Calculated properties

## argutite (germanium dioxide), diffusion of interstitial Pd, path: the lowest for long-range travel along one line, charge 0
HSE06 results
remark: a rival form or path lies close; not checked against measurements
lowest principal value of the elastic dipole difference, saddle point minus orientation-averaged ground state (positive = expansive): -7.6 eV
ΔP2 (ΔP1 ≤ ΔP2 ≤ ΔP3), principal values of the saddle-point elastic dipole minus the orientation-averaged ground-state dipole, positive = expansive: 1.7 eV
largest principal value of the saddle-point elastic dipole tensor relative to the orientationally averaged ground-state dipole tensor (positive for lattice expansion): 6.4 eV